DFT results

[r2SCAN] alpha-quartz GeO2 in P3121, Al on Ge's site next to Si on Ge's site, charge -1, C1 symmetry, local vibrational mode: the 8th highest of 11, in a phonon gap (remark: its lab check passed, but had no case like this): isotopic shift Δν in the harmonic approximation (³⁰Si relative to ²⁸Si at the Si atom of the defect) = -2.2 cm⁻¹
[r2SCAN] β-gallium(III) oxide in C2/m, Si-Ti pair (Si_Ga–Ti_Ga), charge +1, at a 4-fold site of Ga and a 6-fold site of Ga, Cs symmetry, local vibrational mode: the 2nd highest of 4, mainly a stretch of O-Si (remark: its lab check passed, but had no case like this): isotopic shift Δν in the harmonic approximation (³⁰Si relative to ²⁸Si at the Si atom of the defect) = -10.9 cm⁻¹, harmonic wavenumber shift Δν for ¹⁸O-for-¹⁶O substitution at one oxygen atom 1.65 Å from the defect's silicon = -17.0 cm⁻¹
[r2SCAN] A-type lanthana, F-N pair (F_O–N_O), charge 0, at a 6-fold site of O and a 4-fold site of O, Cs symmetry, local vibrational mode: the only one (remark: its lab check passed, but had no case like this; may lie within the host's longitudinal optical band): ν_harm(¹⁵N) − ν_harm(¹⁴N) for isotopic substitution of the defect N = -10.7 cm⁻¹
[r2SCAN] zinc-blende GaP in F-43m, N on P's site next to Si on Ga's site, charge -1, Cs symmetry, local vibrational mode: the 5th highest of 8, mostly of atoms other than the defect's Si and N, in a phonon gap (remark: its lab check passed, but had no case like this): isotopic shift Δν in the harmonic approximation (³⁰Si relative to ²⁸Si at the Si atom of the defect) = -0.9 cm⁻¹
[r2SCAN] wurtzite GaN in P63mc, Mg on Ga's site next to Si on Ga's site, charge 0, C1 symmetry, local vibrational mode: the 2nd highest of 9, mainly a stretch of N-Si (remark: may lie within the host's longitudinal optical band): isotopic shift Δν in the harmonic approximation (³⁰Si relative to ²⁸Si at the Si atom of the defect) = -3.4 cm⁻¹, isotopic shift in harmonic frequency on replacing ¹⁴N with ¹⁵N at a site 1.78 Å from the defect's Si = -14.0 cm⁻¹
[r2SCAN] 4H-silicon carbide, complex of a P atom occupying a Si lattice site and a vanadium atom occupying a Si lattice site, 4H polytype, charge +1, C1 symmetry, local vibrational mode: the only one, mostly of atoms other than the defect's P, in a phonon gap (remark: its lab check passed, but had no case like this): change in harmonic vibrational frequency when carbon-13 replaces one carbon-12 atom 1.79 Å from the defect's phosphorus = -15.4 cm⁻¹
[r2SCAN] InP (indium(III) phosphide), Cd-Si pair (Cd_In–Si_In), charge 0, Cs symmetry, local vibrational mode: the 3rd highest of 8 found about its light atoms (remark: further local modes may be missing): isotopic shift Δν in the harmonic approximation (³⁰Si relative to ²⁸Si at the Si atom of the defect) = -7.9 cm⁻¹
[r2SCAN] HfO2 in Pca21, C on O's site next to Mg on Hf's site, charge +4, at a 4-fold site of O, C1 symmetry, local vibrational mode: the highest of 4, mainly a stretch of O-C (remark: its lab check passed, but had no case like this): harmonic vibrational frequency shift on substituting ¹³C for the defect's ¹²C = -41.4 cm⁻¹, harmonic wavenumber shift Δν for ¹⁸O-for-¹⁶O substitution at one oxygen atom 1.27 Å from the defect's carbon = -18.2 cm⁻¹